1. monoclinic (P21/c) ZrO2 with uncompensated vacancies on 6.25% of the O sites, stress-free, Zr32O60 cell: GGA-PBEsol (remark: not checked against measurements; the gap is narrow, which makes responses unsure) average clamped static dielectric constant 21.9, average high-frequency dielectric constant ε_∞ 7.21, smallest principal static relative permittivity, strain-clamped 17.7, intermediate principal clamped static permittivity ε^S 23.1, largest principal static dielectric constant at fixed strain 24.9
2. Ba-substituted perovskite SrZrO₃ (6 Ba on Sr sites per 8 formula units), single stress-free SQS, space group P21/m, pseudocubic axes a ≤ b ≤ c, single-domain response at 0 K and constant strain: GGA-PBEsol (remark: the same calculation in r2SCAN+rVV10 missed its lab check) average static permittivity ⟨ε_s⟩ 51.8, static dielectric constant along a 54.6, b-axis static dielectric constant 55.1, static ε_r along c 45.7
3. polar orthorhombic (Pca21) HfO₂ with Al on 6.25% of the cation sites and compensating vacancies on 1.56% of the O sites, (001) film, 0% epitaxial strain, one Hf₃₀Al₂O₆₃ SQS supercell: LDA (remark: not checked against measurements) average clamped static dielectric constant 23.0, static dielectric constant normal to the film at fixed strain 25.6, average high-frequency dielectric constant ε_∞ 5.05, static dielectric constant for E ∥ a (long axis), clamped cell 19.6, static relative permittivity ε_r along the b axis at constant strain 23.7, ε_33^S (static, polar axis c) 25.6
4. monoclinic (P21/c) Hf0.5Zr0.5O2 with La on 12.5% of the cation sites and compensating vacancies on 3.12% of the O sites, clamped to the polar phase's (001) plane at -2% biaxial strain, in its own lowest orientation, one quasi-random Hf14Zr14La4O62 cell: r²SCAN (remark: not checked against measurements) average clamped static dielectric constant 20.0, ε_⊥ at constant strain (long axis ∥ film normal, twofold axis in the film plane) 17.6, average high-frequency dielectric constant ε_∞ 4.65, smallest principal static relative permittivity, strain-clamped 17.5, intermediate principal clamped static permittivity ε^S 20.1, largest principal static dielectric constant at fixed strain 22.3
5. t-Hf₀.₅Zr₀.₅O₂:Ba (P42/nmc) with 3.12% Ba on the cation sublattice and 1.56% charge-compensating V_O on the O sublattice, coherent with the (111) plane of the polar phase at +3% biaxial strain, in its own most stable orientation, one SQS supercell (Zr₁₆Hf₁₅BaO₆₃): r²SCAN (remark: the same calculation in r2SCAN+rVV10 missed its lab check; the tetragonal cell is distorted, and is tetragonal only on average) average clamped static dielectric constant 29.2, clamped out-of-plane static dielectric constant, with the fourfold axis tilted about 55° from the normal 25.0, smallest principal static relative permittivity, strain-clamped 24.6, intermediate principal clamped static permittivity ε^S 26.9, largest principal static dielectric constant at fixed strain 35.9
6. (La,Ge):ZrO₂, tetragonal P42/nmc, 12.5% La plus 6.25% Ge cation-site substitution with compensating vacancies on 3.12% of O sites, cell and ions relaxed to zero stress, single Zr₂₆La₄Ge₂O₆₂ SQS cell: r2SCAN+rVV10 (remark: this method missed its lab check; the tetragonal cell is distorted, and is tetragonal only on average) average clamped static dielectric constant 32.7, smallest principal static relative permittivity, strain-clamped 28.9, intermediate principal clamped static permittivity ε^S 32.2, largest principal static dielectric constant at fixed strain 36.9
7. TiO₂ in the rutile structure with Al on 2 of the Ti sites and 1 O site left vacant in 16 formula units, lowest-energy configuration found, (100) film under +1% biaxial strain, space group P1, ideal rutile axes, single domain, 0 K, constant strain: GGA-PBEsol (remark: the same calculation in r2SCAN+rVV10 missed its lab check; the rutile cell can't hold a distortion that may lower it; the cell is polar, so this may be a frozen ferroelectric's response; undoped rutile TiO2 comes out much too soft) average static permittivity ⟨ε_s⟩ 106, out-of-plane ε(0) 89.7, static dielectric constant along a 90.1, b-axis static dielectric constant 102, static ε_r along c 124
8. polar orthorhombic (Pca21) ZrO₂ with Er on 6.25% of the cation sites and compensating vacancies on 1.56% of the O sites, (111) film, 0% epitaxial strain, one Zr₃₀Er₂O₆₃ SQS supercell: r²SCAN (remark: not checked against measurements) average clamped static dielectric constant 26.0, static dielectric constant normal to the film at fixed strain 25.7, average high-frequency dielectric constant ε_∞ 4.95, static dielectric constant for E ∥ a (long axis), clamped cell 21.6, static relative permittivity ε_r along the b axis at constant strain 27.4, ε_33^S (static, polar axis c) 28.9
9. cerium-doped ZrO₂ in the polar Pca2_1 phase, Ce on 6.25% of cation sites, cell and ions relaxed to zero stress, single Zr₃₀Ce₂O₆₄ SQS cell: GGA-PBEsol average clamped static dielectric constant 27.8, static dielectric constant for E ∥ a (long axis), clamped cell 23.7, static relative permittivity ε_r along the b axis at constant strain 30.0, ε_33^S (static, polar axis c) 29.6
10. polar orthorhombic (Pca21) ZrO₂ with Sc on 6.25% of the cation sites and compensating vacancies on 1.56% of the O sites, (001) film, 0% epitaxial strain, one Zr₃₀Sc₂O₆₃ SQS supercell: r²SCAN (remark: not checked against measurements) average clamped static dielectric constant 25.6, static dielectric constant normal to the film at fixed strain 28.1, average high-frequency dielectric constant ε_∞ 4.98, static dielectric constant for E ∥ a (long axis), clamped cell 21.6, static relative permittivity ε_r along the b axis at constant strain 27.1, ε_33^S (static, polar axis c) 28.1
11. superlattice of alternating (111) layers of rock-salt MgO and BeO, 4 and 2 cation planes in turn, stress-free, space group P1, pseudocubic axes a ≤ b ≤ c, single domain at 0 K and fixed strain: r2SCAN+rVV10 with PBEsol's Born charges and ε∞ (remark: not checked against measurements; the rock-salt cell is partly reconstructed; functionals give different space groups; r2SCAN+rVV10 misses the rise in permittivity seen in real (Be,Mg)O films) average static permittivity ⟨ε_s⟩ 10.4, out-of-plane static relative permittivity 9.67, static dielectric constant along a 10.2, b-axis static dielectric constant 9.77, static ε_r along c 11.1
12. tetragonal (P42/nmc) Hf₀.₅Zr₀.₅O₂ co-doped with 12.5 at.% Y and 12.5 at.% Ta (cation basis), cell and ions relaxed to zero stress, single Hf₁₂Zr₁₂Y₄Ta₄O₆₄ SQS cell: r²SCAN (remark: the same calculation in r2SCAN+rVV10 missed its lab check) average clamped static dielectric constant 43.6, smallest principal static relative permittivity, strain-clamped 22.5, intermediate principal clamped static permittivity ε^S 46.6, largest principal static dielectric constant at fixed strain 61.7
13. 8-formula-unit anatase TiO₂ cell containing 2 La_Ti and 2 Cl_O, minimum-energy configuration among those examined, no residual stress, sp. gr. P1̄, anatase parent-cell axes (a ≤ b), monodomain at constant strain and 0 K: r2SCAN+rVV10 with PBEsol's Born charges and ε∞ (remark: this method missed its lab check; the anatase cell is probably only metastable; the anatase cell is partly reconstructed) average static permittivity ⟨ε_s⟩ 19.3, static dielectric constant along a 16.1, b-axis static dielectric constant 24.5, static ε_r along c 17.3
14. monoclinic (P21/c) Hf0.5Zr0.5O2 with Mg on 6.25% of the cation sites and compensating vacancies on 3.12% of the O sites, clamped to the polar phase's (111) plane at +2% biaxial strain, in its own lowest orientation, one quasi-random Hf15Zr15Mg2O62 cell: r2SCAN+rVV10 (remark: not checked against measurements) average clamped static dielectric constant 19.5, strain-clamped static relative permittivity normal to the film, long axis at about 55° and twofold axis at about 55° to the normal, which lies in the obtuse angle 19.1, average high-frequency dielectric constant ε_∞ 4.72, smallest principal static relative permittivity, strain-clamped 17.0, intermediate principal clamped static permittivity ε^S 19.7, largest principal static dielectric constant at fixed strain 21.8
15. HfO₂:(Al,V) in the polar Pca2₁ phase, on 3.12% and 3.12% of cation sites respectively, cell and ions relaxed to zero stress, single Hf₃₀AlVO₆₄ SQS cell: HSE06 average clamped static dielectric constant 24.2, static dielectric constant for E ∥ a (long axis), clamped cell 20.5, static relative permittivity ε_r along the b axis at constant strain 26.5, ε_33^S (static, polar axis c) 25.7
16. defective monoclinic Hf₀.₇₅Zr₀.₂₅O₂ (P21/c) containing non-charge-compensated O vacancies, 6.25% of O sites, cell and ions relaxed to zero stress, single Hf₂₄Zr₈O₆₀ SQS cell: HSE06 (remark: not checked against measurements) average clamped static dielectric constant 18.0, average high-frequency dielectric constant ε_∞ 5.06, smallest principal static relative permittivity, strain-clamped 15.1, intermediate principal clamped static permittivity ε^S 18.3, largest principal static dielectric constant at fixed strain 20.5
17. monoclinic P21/c ZrO₂ with 6.25% cation-site Ga doping and 1.56% of O sites vacant for charge compensation, coherent with the (001) plane of the polar phase at -3% biaxial strain, in its own most stable orientation, one SQS supercell (Zr₃₀Ga₂O₆₃): r²SCAN (remark: not checked against measurements) average clamped static dielectric constant 19.1, ε_⊥ at constant strain (long axis ∥ film normal, twofold axis in the film plane) 16.4, average high-frequency dielectric constant ε_∞ 4.82, smallest principal static relative permittivity, strain-clamped 15.9, intermediate principal clamped static permittivity ε^S 20.1, largest principal static dielectric constant at fixed strain 21.3
18. tetragonal P42/nmc phase of ZrO₂ with Mo substituting on 12.5% of the cation sublattice, charge-balanced by vacancies on 6.25% of the cation sites, cell and ions relaxed to zero stress, single Zr₂₆Mo₄O₆₄ SQS cell: HSE06 (remark: the same calculation in r2SCAN+rVV10 missed its lab check; the tetragonal cell is distorted, and is tetragonal only on average) average clamped static dielectric constant 32.1, smallest principal static relative permittivity, strain-clamped 25.8, intermediate principal clamped static permittivity ε^S 32.9, largest principal static dielectric constant at fixed strain 37.7
19. a (110) superlattice of perovskite SrTiO3 and BaZrO3, 1 and 1 cation planes in turn, stress-free, space group Fmm2, pseudocubic axes a ≤ b, single domain at 0 K and fixed strain: r2SCAN+rVV10 with PBEsol's Born charges and ε∞ (remark: this method missed its lab check; the cell is polar, so this may be a frozen ferroelectric's response; omits the quantum motion that keeps real SrTiO3 non-polar) average static permittivity ⟨ε_s⟩ 49.7, out-of-plane static relative permittivity 59.8, static dielectric constant along a 59.1, b-axis static dielectric constant 59.1, static ε_r along c 31.0
20. N-substituted t-phase ZrO₂ (space group P42/nmc), 3.12% of anion sites N, 1.56% of O sites vacant for charge compensation, constrained to polar-phase (111) (ε_biaxial = -2%), own most stable orientation, Zr₃₂O₆₁N₂ per cell: LDA (remark: the same calculation in r2SCAN+rVV10 missed its lab check) average clamped static dielectric constant 38.8, clamped out-of-plane static dielectric constant, with the fourfold axis tilted about 55° from the normal 48.5, smallest principal static relative permittivity, strain-clamped 21.7, intermediate principal clamped static permittivity ε^S 34.7, largest principal static dielectric constant at fixed strain 60.0
21. polar orthorhombic (Pca21) HfO2 with Fe on 6.25% of the cation sites and compensating vacancies on 1.56% of the O sites, stress-free, one quasi-random Hf30Fe2O63 cell: GGA-PBEsol average clamped static dielectric constant 23.9, static dielectric constant for E ∥ a (long axis), clamped cell 20.6, static relative permittivity ε_r along the b axis at constant strain 25.3, ε_33^S (static, polar axis c) 25.8
22. Ba-substituted perovskite SrTiO₃ (3 Ba on Sr sites per 4 formula units), lowest arrangement found, (001) film at +2% biaxial strain, space group Pmm2, pseudocubic axes a ≤ b, single domain at 0 K and fixed strain: GGA-PBEsol (remark: the same calculation in r2SCAN+rVV10 missed its lab check; for one orientation of the dopants; the cell is polar, so this may be a frozen ferroelectric's response; omits the quantum motion that keeps real SrTiO3 non-polar) average static permittivity ⟨ε_s⟩ 65.1, out-of-plane ε(0) 121, static dielectric constant along a 37.4, b-axis static dielectric constant 37.4, static ε_r along c 121
23. anatase polymorph of TiO₂, single-domain I41/amd film, (001) orientation, biaxial strain of -0.5%, a ≤ b along the ideal anatase axes, fixed cell at 0 K: r2SCAN+rVV10 with PBEsol's Born charges and ε∞ (remark: this method missed its lab check) average static permittivity ⟨ε_s⟩ 43.9, out-of-plane ε(0) 27.8, static dielectric constant along a 51.9, b-axis static dielectric constant 51.9, static ε_r along c 27.8
24. t-Hf₀.₅Zr₀.₅O₂:Sc (P42/nmc) with 12.5% Sc on the cation sublattice and 3.12% charge-compensating V_O on the O sublattice, cell and ions relaxed to zero stress, single Hf₁₄Zr₁₄Sc₄O₆₂ SQS cell: GGA-PBEsol (remark: the same calculation in r2SCAN+rVV10 missed its lab check) average clamped static dielectric constant 44.0, smallest principal static relative permittivity, strain-clamped 21.6, intermediate principal clamped static permittivity ε^S 51.1, largest principal static dielectric constant at fixed strain 59.3
25. monoclinic (P21/c) ZrO2 with Er on 18.8% of the cation sites and compensating vacancies on 4.69% of the O sites, stress-free, one quasi-random Zr26Er6O61 cell: HSE06 average clamped static dielectric constant 18.4, smallest principal static relative permittivity, strain-clamped 16.3, intermediate principal clamped static permittivity ε^S 18.8, largest principal static dielectric constant at fixed strain 19.9
26. monoclinic (P21/c) ZrO2 with Sn on 6.25% of the cation sites, stress-free, one quasi-random Zr30Sn2O64 cell: r2SCAN+rVV10 average clamped static dielectric constant 19.5, smallest principal static relative permittivity, strain-clamped 16.0, intermediate principal clamped static permittivity ε^S 20.5, largest principal static dielectric constant at fixed strain 22.2
27. tetragonal (P42/nmc) HfO₂ co-doped with 3.12 at.% Ca and 6.25 at.% Nb (cation basis), cell and ions relaxed to zero stress, single Hf₂₉Nb₂CaO₆₄ SQS cell: HSE06 (remark: the same calculation in r2SCAN+rVV10 missed its lab check; the tetragonal cell is distorted, and is tetragonal only on average) average clamped static dielectric constant 28.8, smallest principal static relative permittivity, strain-clamped 21.6, intermediate principal clamped static permittivity ε^S 31.1, largest principal static dielectric constant at fixed strain 33.8
28. ZrO₂:(Y,Ta) in the polar Pca2₁ phase, on 12.5% and 12.5% of cation sites respectively, cell and ions relaxed to zero stress, single Zr₂₄Y₄Ta₄O₆₄ SQS cell: r2SCAN+rVV10 average clamped static dielectric constant 26.0, static dielectric constant for E ∥ a (long axis), clamped cell 22.0, static relative permittivity ε_r along the b axis at constant strain 28.1, ε_33^S (static, polar axis c) 27.9
29. Sr₂TiO₄:Ba (Ruddlesden-Popper structure, 1 Ba in place of Sr per 4 f.u.), stress-free, space group P4mm, the ideal Ruddlesden-Popper cell's axes a ≤ b, single domain at 0 K and fixed strain: LDA (remark: the same calculation in r2SCAN+rVV10 missed its lab check) average static permittivity ⟨ε_s⟩ 60.6, static dielectric constant along a 81.3, b-axis static dielectric constant 81.3, static ε_r along c 19.3
30. Hf₀.₅Zr₀.₅O₂ with the monoclinic P21/c structure and dual cation substitution by Ba (6.25%) and Ta (12.5%), cell and ions relaxed to zero stress, single Hf₁₃Zr₁₃Ta₄Ba₂O₆₄ SQS cell: r²SCAN (remark: the monoclinic phase is strongly distorted) average clamped static dielectric constant 21.8, smallest principal static relative permittivity, strain-clamped 17.1, intermediate principal clamped static permittivity ε^S 22.7, largest principal static dielectric constant at fixed strain 25.5
31. TiO₂ in the rutile structure with Bi on 2 of the Ti sites and 1 O site left vacant in 12 formula units, lowest arrangement found, stress-free, space group Pm, the ideal rutile cell's axes a ≤ b, single domain at 0 K and fixed strain: GGA-PBEsol (remark: the same calculation in r2SCAN+rVV10 missed its lab check; the rutile cell is partly reconstructed; the rutile cell can't hold a distortion that may lower it; a very soft mode makes the permittivity uncertain along one axis; functionals disagree on whether it's polar; the cell is polar, so this may be a frozen ferroelectric's response; undoped rutile TiO2 comes out much too soft) average static permittivity ⟨ε_s⟩ 47.3, static dielectric constant along a 47.8, b-axis static dielectric constant 47.8, static ε_r along c 46.2
32. polar orthorhombic (Pca21) Hf₀.₅Zr₀.₅O₂ with Y on 12.5% of the cation sites and compensating vacancies on 3.12% of the O sites, (001) film, +2% epitaxial strain, one Hf₁₄Zr₁₄Y₄O₆₂ SQS supercell: r2SCAN+rVV10 (remark: not checked against measurements) average clamped static dielectric constant 25.5, static dielectric constant normal to the film at fixed strain 28.2, average high-frequency dielectric constant ε_∞ 4.71, static dielectric constant for E ∥ a (long axis), clamped cell 21.2, static relative permittivity ε_r along the b axis at constant strain 27.2, ε_33^S (static, polar axis c) 28.2